Computed values

Formula; Symmetry; System; Method; Remark; Result
hexagonal Se4TiW; P-6m2, no. 187; -; GFN1-xTB (tight binding); doubtful: it relaxed to a cell whose proportions differ from the given one's by over 8%; "electronic DOS in a window of about ±0.4 eV centered on the Fermi energy 0.605 states/eV per atom; highest zone-center phonon frequency of the computed cell 295.9 cm^-1"
monoclinic FePRuSi; Pm, no. 6; 1/1 SL; GGA-PBEsol; -; "electronic DOS in a window of about ±0.4 eV centered on the Fermi energy 0.588 states/eV per atom; spin polarization P close to the Fermi level -15.49 %; largest local magnetic moment (spin contribution) 0.685 μB"
GeSe2; P-3m1; -; PBE+D3(BJ); -; electronic DOS in a window of about ±0.4 eV centered on the Fermi energy 0.304 states/eV per atom
rhombohedral CFLaY; R-3m, no. 166; 2/2 SL; GGA-PBEsol; -; electronic DOS in a window of about ±0.4 eV centered on the Fermi energy 0.328 states/eV per atom